compound; symmetry; theory; shear modulus [GPa]; Young's modulus (Y) [GPa]
LiBe2AlTe4; I-42m; r2SCAN; 26; 65